| Formula | Symmetry | System | Method | Remark | Result |
|---|---|---|---|---|---|
| cubic Ba$_{2}$RuInO$_{6}$ | Fm$\bar{3}$m | - | HSE06 hybrid DFT | not the ground state | net spin moment 0.3 μ_B/atom |
| tetragonal ruthenium aluminide | I4$_{1}$/amd | fixed RuPt cell | DFT-LDA | - | average DOS within approximately ±0.2 eV of the Fermi level 1.145 states/eV per atom; average band velocity magnitude at E$_{F}$ 2.840 10⁵ m/s |